Calculated properties

[r²SCAN] Sc6Al2N (Fm-3m): mean on site force constant (Sc) = 113 N/m, mean on site force constant (Al) = 80 N/m, mean on site force constant (N) = 159 N/m